[r2SCAN meta-GGA] HfCu4Zn5 (P4/mmm, No. 123): DOS at EF with SOC = 0.35 per eV per atom, spin-orbit-corrected cohesive energy E_coh = 3.02 eV/atom
[HSE06 hybrid DFT] BiInGa2S6 (C2/c, No. 15): calculated minimum vertical gap between the valence and conduction bands = 2.52 eV, calculated electronic band gap Eg with SOC included = 2.06 eV, calculated minimum direct band gap with spin-orbit coupling = 2.25 eV
[r2SCAN+rVV10] Fr2EuBr4 (I4/mmm, No. 139): net magnetization = 1.0 Bohr magnetons per atom
[r2SCAN meta-GGA] Sr2HfRuO6 (Fm-3m): enthalpy of formation = -2.8 eV/atom
[r2SCAN+rVV10 shifted to the HSE06 gap] Ba2SnAsP (P2_1/m, No. 11): calculated absorption edge offset above Eg = 0.20 eV, E_onset (direct absorption, α = 10/μm) = 1.88 eV, direct absorption coefficient at 589 nm = 22 per μm, ideal solar cell efficiency for a 0.5 μm thick absorber with direct absorption only = 10.6 %
[r2SCAN+U] Ca3Fe2Mo2O12 (P1, No. 1): C24 = 1.8 GPa, C25 = -0.4 GPa, C26 = 8.3 GPa, C34 = 1.5 GPa, C35 = -3.4 GPa, C36 = 5.8 GPa
[r2SCAN meta-GGA] NaLi2PdF8 (P2/m): electron effective mass m* = 10.00 m0
[r2SCAN meta-GGA] HfTi5C5 (C2/m, No. 12): interband contribution to ε2 at 0.5 eV = 35, interband contribution to ε2 at 0.75 eV = 23, interband contribution to ε2 at 1 eV = 25, interband contribution to ε2 at 1.25 eV = 23, interband contribution to ε2 at 1.5 eV = 25, interband contribution to ε2 at 2 eV = 16